DFT results

AlAg2 [Cmcm] by r2SCAN+rVV10 → computed band gap 0.00 eV